{"compound": "delafossite CuGaO2", "space_group": "R-3m", "system": "temperature: 600, bands: hse06, doping: 21", "method": "r2SCAN's bands fitted to HSE06's (with spin-orbit coupling)", "band gap of the bands used, in HSE06 with spin-orbit coupling, negative for an overlap [eV]": 2.43}